Calculated properties

Q: What does DFT (r2SCAN) give for VAu [P4/mmm]?
A: The V/N is 16 Å3/atom.

Q: What does DFT (r2SCAN) give for MnFe2 [Fd-3m, #227]?
A: The V/N is 13 Å3/atom.